DFT results

Y<sub>3</sub>Au<sub>2</sub>Ga<sub>3</sub> [Cmcm, No. 63]
functional: DFT (r2SCAN)
4d-projected local density of states at the Fermi level per eV per yttrium atom: 0.60
5d-projected local density of states at the Fermi level per eV per gold atom: 0.086
4s-projected local density of states at the Fermi level per eV per gallium atom: 0.017
4p-projected local density of states at the Fermi level per eV per gallium atom: 0.37

Sn<sub>2</sub>O(CO<sub>3</sub>) [P2<sub>1</sub>2<sub>1</sub>2<sub>1</sub>, No. 19]
functional: DFT (r2SCAN)
DOS effective mass m<sub>d</sub>* of the conduction band: 5.2 m_e
CB effective density of states at 300 K: 3e+20 cm^-3
energy offset of the second conduction band from the first: 0.00 eV
hole effective mass m<sub>p</sub>*: 4.9 m_e
hole DOS mass m<sub>dh</sub>: 6.1 m_e
N<sub>V</sub> (300 K): 3.7e+20 cm^-3